monoclinic HfO2 (P21/c), H-N pair (H_i–N_i), total magnetic moment 0 μB for q = 0 and 1 μB for q = -1 by HSE06 (remark: one charge is never the lowest (negative U); the host also self-traps holes; such barriers missed their lab check, and real ones can be far lower) => hole capture barrier Eb (classical, CCD, initial charge state q = -1) 0.20 eV
gaseous MoO2(Me-amd)⁺, singlet, cation of: (N,N'-dimethylacetamidinato)dioxomolybdenum by ωB97X-D3(BJ) => zero-point vibrational energy 3.803 eV
gas-phase reaction Ti(NMe2)3(dmae) → Ti(NMe2)3 + dmae, dmae: 2-dimethylaminoethoxo by ωB97M-V//PBE0-D3(BJ) (remark: not checked against measurements; unsure, as CCSD(T) disagrees) => BDE_298 432.3 kJ/mol, reaction free energy at 298 K and 1 bar 366 kJ/mol, reaction free energy at 500 K and 1 bar 320 kJ/mol, reaction free energy at 700 K and 1 bar 275 kJ/mol
zinc blende GaAs, interstitial H (H_i), in the q = -1 charge state by r2SCAN => minimum principal value of the onsite force-constant tensor Φii of the hydrogen atom 2.1 eV/Å², H self-force constant in the principal direction of intermediate stiffness 2.1 eV/Å², H self-force constant along the stiffest principal axis 8.4 eV/Å²
Ge_Mo defect 2.4 Å beneath the Si-terminated (110) surface of Mo3Si by RPBE on rescaled rev-vdW-DF2 geometries (remark: the same calculation in rev-vdW-DF2 missed its lab check on pure metals) => E_f(Ge_Mo) with respect to solid Ge and Mo 1.74 eV, ΔE_seg (this site minus the equivalent site at 4.1 Å depth) 0.05 eV
amorphous mixed oxide of indium, gallium and zinc in the atomic proportions 1:3:2, Zn atom (neighbours O at 1.88, 1.91 and 2.20 Å; nearest metal Ga at 2.74 Å; 4.56 Å from the defect) at an O vacancy holding one H (charge 0; as H on metal; the missing O was bonded to 3 Ga; nearest metals Ga at 1.9 Å, Ga at 1.9 Å, Ga at 2.5 Å, Ga at 3.3 Å and Ga at 3.3 Å) by HSE06 on r²SCAN geometries (remark: not checked against measurements; a learned potential made the glass; the isotropic part lacks core polarization; this form is never the stable one in HSE06) => contact hyperfine coupling to the Zn-67 nucleus 173 MHz, ⁶⁷Zn hyperfine coupling Axx (smallest-magnitude principal value) 162 MHz, ⁶⁷Zn hyperfine coupling Ayy (intermediate-magnitude principal value) 167 MHz, largest-magnitude principal component of the zinc-67 hyperfine interaction 191 MHz
an extra O atom in amorphous Ta4N5, mean over cells, most stable site half filled in equilibrium with ideal triplet O2 gas by r2SCAN (remark: not checked against measurements; a most stable site has a host atom moved to another place, and a lower one may have been missed; a learned potential made the glass) => lg(p_gas/bar) at 25 °C -139.1, lg(p_gas/bar) at 100 °C -109.2, lg(p_gas/bar) at 400 °C -56.4
amorphous InGaZnO4 (cooled at 3 K/ps), Ga atom (bonded to 5 O at 1.87 to 2.05 Å), defect-free, quenched sample 8 by LAK on r²SCAN geometries (remark: such values missed their lab check; a learned potential made the glass) => ⁷¹Ga QCC (C_Q) 10.5 MHz
H-terminated Si0.5Ge0.5(100)-(2×1) with one H per dimer atom, etch step (*Ge)(*GeH)(*Si)SiF + HF(g) + H2O(g) → (*GeH)(*Si)SiF2 + *GeH + H2O(g) (HF breaking the Si-Ge back bond, with H2O as the proton's relay), Si site with initial bond lengths Si–F 1.61 Å, Si–Si 2.36 Å, Si–Ge 2.39 and 2.46 Å, cleavage of the 2.39 Å bond, 1.22 nm² surface cell by RPBE//r²SCAN+rVV10 (remark: r2SCAN+rVV10 missed its lab check on barriers; a higher saddle may lie on the way; one random arrangement of the alloy; the saddle covers only a later part of the step; the saddle covers only part of the step) => reverse activation energy relative to the adsorbed products 1.20 eV
loss of one H atom from adsorbed CCH2CH2C to the Ir(111) surface, leaving CCH2CHC* and H* by r²SCAN+rVV10//rev-vdW-DF2 (remark: not checked against measurements) => reaction energy for separately adsorbed reactants and products 0.16 eV
NH2/NH-terminated amorphous Si3N4 (4.3 NH2/nm², 4.3 NH/nm²), Mo(CO)6 adsorbed on a full inhibitor layer of butanoic acid (bound by nPrCOOH + NH2* → C4H7O2* + NH3; 4.3 per nm²), A = 1.16 nm² per cell by transition-state theory on HSE06-D3(BJ)//r²SCAN+rVV10 (remark: not checked against measurements; one patch of a glass that a learned potential made; the slab has a lower form; with estimated vibrations) => Arrhenius activation energy of molecular desorption at 250 °C 0.41 eV, lg(k_des/s⁻¹), molecular desorption, T = 150 °C 11.5, lg(k_des/s⁻¹), molecular desorption, T = 250 °C 12.5, lg(k_des/s⁻¹), molecular desorption, T = 350 °C 13.1
reaction Ti(N(CH3)2)(NH)* → Ti(N(CH3)2)N* + H* on N/Ti-terminated TiN(100) by harmonic transition-state theory on optB88-vdW//rev-vdW-DF2 (remark: the same calculation in rev-vdW-DF2 missed its lab check on barriers; the barrier may be too low, as DFT didn't follow the whole path) => log10 of the forward rate constant in s⁻¹ at 200 °C 2.9, log10 of the forward rate constant in s⁻¹ at 300 °C 4.6, log10 of the forward rate constant in s⁻¹ at 400 °C 5.8, lg(k_rev/s⁻¹) at 300 °C, site-normalised, unit coverages 11.4
SiH2SiH2 adsorbed on Co/Si-terminated CoSi(100) by RPBE//rev-vdW-DF2 (remark: the same calculation in rev-vdW-DF2 missed its lab check) => energy of formation from SiH4(g) and H2(g) -1.27 eV
P42/nmc tetragonal ZrO2, Yb on 12.5% of cation sites, compensating O vacancies on 3.12% of O sites, zero external stress, random alloy modelled by one Zr28Yb4O62 SQS by HSE06 on r²SCAN+rVV10 geometries (remark: the same calculation in r2SCAN+rVV10 missed its lab check) => E − E_Pca2_1 -30.0 meV per formula unit
amorphous In-Zn oxide (In:Zn = 1:2), Zn atom (bonded to 4 O and 1 H; to 4 O without the defect; 1.74 Å from the defect) at an O vacancy holding two H (charge 0; as two H on metals; the missing O was bonded to 4 In; nearest metals In at 2.3 Å, In at 2.6 Å, In at 2.6 Å, In at 2.8 Å and Zn at 3.0 Å) by LAK on r²SCAN geometries (remark: such values missed their lab check; a learned potential made the glass) => electric quadrupole interaction constant C_Q(⁶⁷Zn) -13.8 MHz
NH2NH* on Rh(111) at an acac precoverage of 1.3 nm⁻², 1.57 nm² cell, acac: acetylacetonate by RPBE//rev-vdW-DF2 (remark: the same calculation in rev-vdW-DF2 missed its lab check on clean surfaces; the clean surface's cell may differ in width) => change in adsorption energy relative to the clean surface (positive = weaker binding) -0.04 eV
bare InP(110), S atom (bonded to H and C, and to In of the surface) of intact adsorbed EtSH, coverage 0.68 per nm² by PBEsol ΔSCF on r²SCAN+rVV10 geometries (remark: its lab check passed, but had no case like this) => sulfur 2p3/2 ionisation energy referred to the adsorbate-free surface's vacuum level after calibration against a single measured line 168.60 eV
gas-phase reaction NbF4(NMe2) → NbF4 + NMe2 by PBE0-D3(BJ) => d(Nb-N) to the leaving ligand in the reactant 1.910 angstrom, total WMBO to the leaving ligand 1.16, relaxed force constant of the cleaved bond, before cleavage 392 N/m, Bader charge of the leaving ligand in the reactant -0.31 e, De to unrelaxed fragments 390 kJ/mol
amorphous SiO2 surface with 4.1 OH groups per nm², band of the O-H stretch of hydrogen-bonded OH bonded to Si (one mode per cell) at the reacting site after the step O-H* + HfCl4 → O-HfCl3* + HCl, in-plane cell area of 1.5 nm² by PBEsol (remark: not checked against measurements; one small patch, and a learned potential made the glass; the product may have lower forms; rough, from few k-points) => IIR per cell (in-plane, x + y) 1400 km/mol
atomically adsorbed chlorine on CH2CHCH2-covered CoSi2(111) (Si-terminated, initial CH2CHCH2 coverage 6.3/nm²), in-plane cell area 1.12 nm² by rev-vdW-DF2 (remark: this method missed its lab check on clean surfaces; the surface itself rearranges; the layer rearranges into a higher form than its reference, and a lower one may exist; the search may have missed a lower arrangement of the layer) => binding energy to the surface (negative if bound) -3.20 eV, change in adsorption energy relative to the clean surface (positive = weaker binding) 0.03 eV
Ru2Si (Pnma), 0.2 at.% excess Si by r²SCAN + transition-state theory with r²SCAN vibrations (remark: this method missed its lab check on diffusion in compounds; a lower path may exist) => -d ln D/d(1/kBT) at 300 °C, D being the net-transport (not tracer) diffusivity of Si along b 2.11 eV, log10 of the mass-transport (non-tracer) diffusion coefficient of Si along the b axis in cm²/s at 100 °C -34.5, log10 of the mass-transport (non-tracer) diffusion coefficient of Si along the b axis in cm²/s at 300 °C -24.5, log10 of the mass-transport (non-tracer) diffusion coefficient of Si along the b axis in cm²/s at 400 °C -21.8, D0 of Si for net transport (not tracer), ∥ b 1e-06 cm²/s, b-axis diffusion activation volume of Si for net transport, not tracer diffusion 0.93 atomic volumes
CdS (F-43m), twin lamella three spacings thick on (111), both faces together by r2SCAN => expansion normal to the fault plane -0.009 angstrom, fault-induced potential step ΔV (electron potential energy), crossing towards the cation face 0.075 eV
the gas-phase reaction MoO2Br2 + Si(OH)(NH2)3 → MoO(OSi(NH2)3)(OH)Br2, second reactant: a molecular model of a silanol on nitride; surface modeled: silicon nitride by transition-state theory with Eckart tunneling on r²SCAN-D4//ωB97X-D3(BJ) (remark: not checked against measurements; another of the model's groups binds in the highest saddle, which may lie too low; part of the path wasn't followed, so the barrier may be higher) => log10 rate constant (cm3 molecule-1 s-1, 100 °C, high-P limit) -17.9, log10 rate constant (cm3 molecule-1 s-1, 200 °C, high-P limit) -17.8, log10 rate constant (cm3 molecule-1 s-1, 300 °C, high-P limit) -17.7, log10 rate constant (cm3 molecule-1 s-1, 400 °C, high-P limit) -17.6
the gas-phase dissociative ionization e⁻ + NH2Br → NH2 + Br⁺ + 2 e⁻ by r²SCAN-D4//ωB97X-D3(BJ) (remark: not checked against measurements) => 0 K thermochemical limit for the reaction 13.87 eV